DFT results

crystal  symmetry  system  theory  remark  result
reaction Mo(CO)4(PF3)(g) + e⁻ → Mo(CO)4(g) + PF3⁻(g)  -  -  r2SCAN-D4//ωB97X-D3(BJ)  not checked against measurements  thermochemical threshold energy at 0 K 1.69 eV
amorphous GaZnO_x (Ga/Zn = 5/1)  -  Ga atom (neighbours O at 1.90, 1.91, 1.93, 1.95 and 1.96 Å; nearest metal Ga at 2.89 Å; 4.76 Å from the defect) at an O vacancy holding one H (charge 0; as H on metal; the missing O was bonded to 2 Ga and 1 Zn; nearest metals Ga at 1.9 Å, Ga at 2.0 Å, Zn at 2.3 Å, Ga at 3.2 Å and Ga at 3.3 Å)  DFT (r2SCAN)  not checked against measurements; a learned potential made the glass; it may ionize in a larger cell; this method's Ga and In couplings were 30 to 70% too small in two measured radicals; the isotropic part lacks core polarization; this form is never the stable one in HSE06  isotropic ⁶⁹Ga hyperfine coupling 55.1 MHz; principal ⁶⁹Ga hyperfine value (smallest in size) 54.2 MHz; principal ⁶⁹Ga hyperfine value (middle in size) 54.5 MHz; principal ⁶⁹Ga hyperfine value (largest in size) 56.5 MHz
InGaZnO4 quenched into the amorphous state at 3 K ps⁻¹  -  O atom (of a hydroxyl; neighbours Ga at 1.84 Å (which has 4 O), Zn at 2.00 Å (5 O); H at 1.001 Å; 1.0 Å from the defect) at interstitial H (charge -1; as a hydroxyl; nearest metals Ga at 2.2 Å, In at 2.5 Å, Zn at 2.6 Å, Ga at 2.7 Å and Ga at 2.8 Å)  DFT (r2SCAN)  such values missed their lab check; a learned potential made the glass; it may ionize in a larger cell; metals trap two of the electrons, and in HSE06 such forms are almost never as stable as charge +1; includes a lasting rearrangement of the glass  quadrupole coupling C_Q of ¹⁷O 5.97 MHz; field-gradient asymmetry η 0.51
Mo(110) with half a monolayer of O adsorbed at three-fold hollows in a (2×1) pattern  -  surface Mo atom (bonded to O and 10 Mo, and to C and Zn of the adsorbate; 1.0 Å below the adsorbate-free surface's top heavy atom) beside intact adsorbed ZnEt2, adsorbed at a surface density of 0.89 × 10¹⁴ per cm²  RPBE ΔSCF on r2SCAN+rVV10 geometries  its lab check passed, but had no case like this; at best metastable, as a reacted form is lower  core-level Mo 3d5/2 binding energy (from the Fermi level, calibrated to one measured line) 228.13 eV; core-level Mo 3d5/2 binding-energy shift (relative to the substrate's own line) 0.24 eV
gaseous CH2ClCH2Cl  -  name: 1,2-dichloroethane  ωB97M-V//ωB97X-D3(BJ)  -  vertical ionization energy 11.20 eV; adiabatic ionization energy 10.54 eV
isolated neutral Tc–Au diatomic system  -  ΔE = E_pair − ΣE_atom, lowest electronic state identified  scalar-relativistic Hartree-Fock  not checked against measurements  interaction energy (0.9 Å apart) 429.2 eV; interaction energy (1 Å apart) 263.3 eV; interaction energy (1.1 Å apart) 165.1 eV; interaction energy (1.2 Å apart) 105.8 eV; interaction energy (1.3 Å apart) 69.21 eV; interaction energy (1.4 Å apart) 46.54 eV
single Ir adatom on 3% biaxially tensile-strained Cu(110)  -  -  RPBE  not checked against measurements; the adatom is metastable, as it's lower once it enters or rearranges the surface  hopping diffusion barrier in the easiest direction 0.463 eV; hopping diffusion barrier in the second easiest direction 1.744 eV; barrier for exchange with a surface atom 0.292 eV
clean NiAl(110) surface  -  surface Ni atom (bonded to 6 Al and 4 Ni, and to Si of the adsorbate; 0.2 Å below the adsorbate-free surface's top heavy atom) beside reacted SiI4 (split into Si (on Al and Ni) and 4 × I (on Al and Ni)), adsorbed at a surface density of 1.08 × 10¹⁴ per cm²  r2SCAN on r2SCAN+rVV10 geometries  other products may be lower  Bader charge of Ni (ground state) -1.98 e; Bader charge of Ni (with the core hole, counting its charge) -1.10 e
amorphous SiO2 surface with an OH density of 4.1 nm⁻²  -  reaction O-H* + Ru(EtCp)2 → O-Ru(EtCp)* + EtCpH (Ru(EtCp)2 = bis(ethylcyclopentadienyl)ruthenium) at a full inhibitor layer of butyl(dimethylamino)dimethylsilane (bound by SiMe2(nBu)(NMe2) + H* → SiC6H15* + C2H7N; 2.1 per nm²), less one molecule per cell,, lateral cell area: 1.45 nm²  r2SCAN+rVV10  not checked against measurements; an unconfirmed saddle; one patch of a glass that a learned potential made; the slab has a lower form  transition-state energy (relative to the separated reactants) 0.95 eV; activation barrier (from the adsorbed state) 2.07 eV
a regular O atom near the interface of amorphous Al2O3 on amorphous In3GaZn2O8  -  3.2 Å into the amorphous Al2O3 from interface 1, total charge +1, reaction: O-H → H on another O, sought towards the channel's middle  HSE06 + transition-state theory with a kT/h prefactor  one path at one site in one model; an end point may not be fully relaxed; not checked against measurements  log10 of the zero-point-corrected forward rate per second (at 125 °C) 10.1; log10 of the zero-point-corrected forward rate per second (at 400 °C) 11.5
a regular Si-O bond near the interface of SiO2 on Si0.75Ge0.25(001) strained to Si  -  0.8 Å into the amorphous SiO2 from interface 1, total charge 0, reaction: Si-O + H2 → Si-H + H-O  r2SCAN + transition-state theory with a kT/h prefactor  one path at one site in one model; not checked against measurements  log10 of the zero-point-corrected forward rate per second (at 125 °C) -27.6; log10 of the zero-point-corrected forward rate per second (at 400 °C) -10.8; log10 of the zero-point-corrected reverse rate per second (at 125 °C) 5.7; log10 of the zero-point-corrected reverse rate per second (at 400 °C) 8.9
hydroxyl-terminated α-Al2O3(0001) at a bridging OH coverage of 15.3 nm⁻²  -  surface O atom (bonded to H and Al, and to Sn of the adsorbate; donating 2 H bonds to O; 0.3 Å above the adsorbate-free surface's top heavy atom) beside intact adsorbed SnCl4, adsorbed at a surface density of 0.73 × 10¹⁴ per cm²  PBEsol ΔSCF on r2SCAN+rVV10 geometries  its lab check passed, but had no case like this; a bond of the surface opens  core-level O 1s binding energy (from the vacuum level of the adsorbate-free surface, calibrated to one measured line) 536.53 eV; core-level O 1s binding-energy shift (relative to the substrate's own line) 2.19 eV
Ni3Si  Pm-3m, #221  hydrogen diffusing interstitially, excl. tunneling effects  r2SCAN + harmonic transition-state theory  not checked against measurements  log10 of the diffusivity in m²/s (100 °C) -23.9; log10 of the diffusivity in m²/s (400 °C) -15.5; log10 of the diffusivity in m²/s (800 °C) -11.7; activation energy of diffusion (Arrhenius slope at 400 °C) 1.40 eV; log10 of the diffusion prefactor D0 in m²/s (400 °C) -5.1
β-Ga2O3  C2/m, #12  H_{i}, using elemental reference phases for the atomic chemical potentials  hybrid DFT (HSE06)  a lower state may be missing; not checked against measurements  formation energy with Fermi level in mid gap -0.90 eV; most stable charge with Fermi level in mid gap 1 e; formation energy with Fermi level at valence band top (charge +1) -3.01 eV
α-AlF3(01-12) plus one AlF3 unit  -  ligand transfer F* + GaCl3 → Cl* + GaFCl2, which hands Cl to the added Al atom (originally bonded to 5 F), lateral cell area of 1.92 nm²  RPBE//r2SCAN+rVV10  r2SCAN+rVV10 missed its lab check on barriers; a higher saddle may lie on the way; a lower path may exist; the barrier may be largely the molecule's release from another site; this method's largest rise lies between other states  activation barrier (from the adsorbed state) 1.07 eV; transition-state energy (relative to the separated reactants) 0.65 eV; reverse barrier (from the adsorbed products) 0.39 eV; overall barrier (largest rise from any state to a later one, desorption included) 1.24 eV
amorphous TiO2 with 4.1 OH per nm²  -  tetrakis(dimethylamido)hafnium adsorbed on a full inhibitor layer of (dimethylamino)trimethylsilane (bound by SiMe3(NMe2) + H* → SiC3H9* + C2H7N; 3.4 per nm²), 1.46 nm² cell  r2SCAN+rVV10  not checked against measurements; one patch of a glass that a learned potential made  molecular adsorption energy (negative if bound) -0.64 eV
tetragonal (P42/nmc) ZrO2  -  clamped to the polar phase's (111) plane at +3% biaxial strain, in its own lowest orientation  r2SCAN+rVV10  the tetragonal cell is distorted, and is tetragonal only on average; the atoms moved further after the cell was relaxed, which leaves some stress  effective coordination number of Zr 6.3; mean bond length of Zr 2.138 Å; effective coordination number of O 3.2; mean bond length of O 2.140 Å
gas-phase reaction [LaMe3]2 → 2 LaMe3  -  -  a collision-limit estimate on ωB97M-V//PBE0-D3(BJ)  not checked against measurements  log10 of an upper bound on the high-pressure rate constant in s⁻¹ (200 °C) -6.0; log10 of an upper bound on the high-pressure rate constant in s⁻¹ (300 °C) -1.7; log10 of an upper bound on the high-pressure rate constant in s⁻¹ (400 °C) 1.4
WC  P-6m2  randomly placed C vacancies, 2.9 per 100 lattice sites, or 6% of the C sites  DFT-PBEsol  -  density 15.8 g/cm³; volume change from the perfect crystal with as many sites (uncertain by 0.5 points or more) -0.4 %
the gas-phase reaction LiCp → Li + Cp  -  -  CCSD(T)//PBE0-D3(BJ)  not checked against measurements  bond dissociation enthalpy at 298 K 360.4 kJ/mol
ZrSiO4  I41/amd  vacancy of Zr, charge -3, spin 1/2, about Cs symmetry, nucleus: O with 1 Si at 1.69 Å and 1 Zr at 2.37 Å, with the most spin  r2SCAN on HSE06 geometries  this charge is never the stable one; the state is in doubt  quadrupole coupling eQVzz/h of ¹⁷O -13.1 MHz; net spin on the atom (in its Voronoi cell) 0.795 electrons
single O atom inserted into amorphous Ru50Ta50  -  in one cell, at the most stable site, with nearby atoms Ta 2.10, Ta 2.11, Ta 2.11, Ta 2.12, Ru 2.39 Å away  DFT (r2SCAN)  a learned potential made the glass  vibrational frequency of O in the fixed host (lowest of three modes) 345 cm⁻¹; vibrational frequency of O in the fixed host (middle of three modes) 417 cm⁻¹; vibrational frequency of O in the fixed host (highest of three modes) 524 cm⁻¹
bare Ru(0001)  -  reaction Ti(NMe2)4 → C8H23N4Ti* + H* (by C-H scission; Ti(NMe2)4 = tetrakis(dimethylamido)titanium) at a full inhibitor layer of acetic acid (bound by AcOH → C2H3O2* + ½ H2; 7.6 per nm²), 1.57 nm² cell, gas at 10 Pa  transition-state theory on optB88-vdW//r2SCAN+rVV10  not checked against measurements; from a constrained structure, not a true saddle; the inhibitors move aside, over an unknown barrier; with estimated vibrations  Arrhenius activation energy of the reaction from the adsorbed state (250 °C) 4.17 eV; log10 of the rate constant of the reaction from the adsorbed state in s⁻¹ (250 °C) -32.1; log10 of the reaction probability per collision (250 °C) -44.8
gas-phase dissociative electron attachment e⁻ + GaCl2(OPh) → GaCl2 + OPh⁻  -  -  B2GP-PLYP-D3(BJ)//ωB97X-D3(BJ)  not checked against measurements  thermochemical threshold energy at 0 K 0.77 eV